At the r2SCAN+rVV10, against HSE06's band edges level, Mg incorporated on the Al sublattice (Mg_{Al}) in Ba2BiAlS5 (Pnma, orthorhombic) shows a Mg acceptor binding energy measured from the VBM of 0.72 eV and a depth ΔE of the deepest defect level from the closer of Ec and Ev of 0.72 eV.

According to r2SCAN+rVV10, against HSE06's band edges, Mg incorporated on the Al sublattice (Mg_{Al}) in Al2TeSe2 (Cc, monoclinic) has a Mg acceptor binding energy measured from the VBM of 0.55 eV and a depth ΔE of the deepest defect level from the closer of Ec and Ev of 0.55 eV.

According to a hydrogen-like model (on r2SCAN+rVV10's band mass), Mg incorporated on the Al sublattice (Mg_{Al}) in Be2AlSbTe2 (Cc, monoclinic) (remark: a hydrogen-like estimate) has a Mg acceptor binding energy measured from the VBM of 0.05 eV and a depth ΔE of the deepest defect level from the closer of Ec and Ev of 0.05 eV.